Simulation summary

Ga2Al2BSb5 (space group R3m) by PBEsol → Θ<sub>D</sub> (elastic) 279.4 K
O<sub>5</sub>PbSrZr (space group P-1) by PBEsol → Θ<sub>D</sub> (elastic) 319.1 K
CaMgTe<sub>2</sub> (space group R-3m) by PBEsol → Θ<sub>D</sub> (elastic) 258.8 K
Cu<sub>2</sub>MgY (space group Fm-3m) by PBEsol → Θ<sub>D</sub> (elastic) 270.2 K
CuGaHg<sub>2</sub>SSe<sub>3</sub> (space group Cm) by PBEsol → Θ<sub>D</sub> (elastic) 201.0 K
KTlS (space group P3m1) by HSE06 → Θ<sub>D</sub> (elastic) 130.0 K
BaSr₂CaO₄ (space group P4/mmm, No. 123) by SevenNet-0 (machine-learned potential) → Θ<sub>D</sub> (elastic) 382.6 K
Al<sub>3</sub>GaNP<sub>3</sub> (space group Amm2) by MACE-MPA-0 (machine-learned potential) → Θ<sub>D</sub> (elastic) 468.5 K
Sc<sub>3</sub>SnTe<sub>2</sub> (space group Immm) by PBEsol → Θ<sub>D</sub> (elastic) 292.5 K
CoCu<sub>2</sub>In<sub>2</sub>Ni<sub>3</sub> (space group Fmmm) by PET-OMat-S (machine-learned potential) → Θ<sub>D</sub> (elastic) 360.6 K
C<sub>2</sub>GeSi (space group R3m) by PBEsol → Θ<sub>D</sub> (elastic) 880.6 K
Br<sub>2</sub>Cl<sub>4</sub>CsInMg (space group C2) by PBEsol → Θ<sub>D</sub> (elastic) 141.0 K
Bi<sub>3</sub>Ca<sub>2</sub> (space group Immm) by PBEsol → Θ<sub>D</sub> (elastic) 142.4 K
K2PbSeSO8 (space group R3m) by MACE-MPA-0 (machine-learned potential) → Θ<sub>D</sub> (elastic) 225.4 K
Ir<sub>2</sub>NiPt (space group I-4m2) by PBEsol → Θ<sub>D</sub> (elastic) 392.5 K
ClCsO<sub>3</sub> (space group P2<sub>1</sub>/m) by PBEsol → Θ<sub>D</sub> (elastic) 155.9 K
CuSScSe (space group C2/m) by PBEsol → Θ<sub>D</sub> (elastic) 333.0 K
AlMnSn (space group I4mm) by HSE06 → Θ<sub>D</sub> (elastic) 483.5 K
LaAuTe2 (space group Pnnm) by PBEsol → Θ<sub>D</sub> (elastic) 113.8 K
Ru2AlCu (space group R-3m) by PBEsol → Θ<sub>D</sub> (elastic) 407.0 K
CdKLiS<sub>2</sub> (space group P2/c) by PBEsol → Θ<sub>D</sub> (elastic) 181.0 K
As<sub>3</sub>Ga<sub>2</sub>In<sub>4</sub>N<sub>3</sub> (space group Pmm2) by PBEsol → Θ<sub>D</sub> (elastic) 297.6 K
GeTaTi<sub>2</sub> (space group Fm-3m) by PBEsol → Θ<sub>D</sub> (elastic) 331.0 K
barium digermanate (space group P-1) by PBEsol → Θ<sub>D</sub> (elastic) 435.2 K